Q: What does ωB97M-V//ωB97X-D3(BJ) give for gaseous Sc(CH3NC(CH2)NCH3)Cp2?
A: The multiplicity of the electronic ground state is 2.

Q: What does ωB97M-V//ωB97X-D3(BJ) give for gaseous W(OH)4Br?
A: The multiplicity of the electronic ground state is 2.

Q: What does ωB97M-V//ωB97X-D3(BJ) give for gaseous W(SiBrF2)Br4?
A: The multiplicity of the electronic ground state is 2.

Task: estimate the ωB97M-V//ωB97X-D3(BJ) result for gaseous W(PH2)Br4.
Answer: multiplicity of the electronic ground state 2

Task: estimate the ωB97M-V//ωB97X-D3(BJ) result for gaseous CoCp(CO)(thf)⁺ (cation of: carbonyl(cyclopentadienyl)(tetrahydrofuran)cobalt).
Answer: 2S+1 (ground state) 2

Q: What does ωB97M-V//ωB97X-D3(BJ) give for gaseous VCpF⁺ (cation of: (cyclopentadienyl)fluorovanadium)?
A: The 2S+1 (ground state) is 3.

Q: What does ωB97M-V//ωB97X-D3(BJ) give for gaseous IrF4I2 (remark: a species has a lower, rearranged form)?
A: The multiplicity of the electronic ground state is 4.

Q: What does ωB97M-V//ωB97X-D3(BJ) give for gaseous Ni(SiH3)(dmap) (dmap: 1-dimethylamino-2-propoxide)?
A: The multiplicity of the electronic ground state is 3.

Q: What does ωB97M-V//ωB97X-D3(BJ) give for gaseous Ir(iPr-amd)(C2H4)⁻ (anion of: (N,N'-diisopropylacetamidinato)(ethylene)iridium)?
A: The 2S+1 (ground state) is 2.

Q: What does ωB97M-V//ωB97X-D3(BJ) give for gaseous Ir(NH2)2F4?
A: The multiplicity of the electronic ground state is 4.

Task: estimate the ωB97M-V//ωB97X-D3(BJ) result for gaseous Cr(CO)4(N2)⁺ (cation of: tetracarbonyl(dinitrogen)chromium) (remark: a ground state's spin is unsure).
Answer: 2S+1 (ground state) 4

Q: What does ωB97M-V//ωB97X-D3(BJ) give for gaseous Ru(NH2)2Cl2?
A: The multiplicity of the electronic ground state is 1.

Q: What does ωB97M-V//ωB97X-D3(BJ) give for gaseous Co(MeCp)(chd)⁻ (anion of: (1,3-cyclohexadiene)(methylcyclopentadienyl)cobalt)?
A: The 2S+1 (ground state) is 2.

Q: What does ωB97M-V//ωB97X-D3(BJ) give for gaseous RhCl5?
A: The multiplicity of the electronic ground state is 3.

Task: estimate the ωB97M-V//ωB97X-D3(BJ) result for gaseous Ru(SiCl2F)F4 (remark: a species has a lower, rearranged form).
Answer: multiplicity of the electronic ground state 4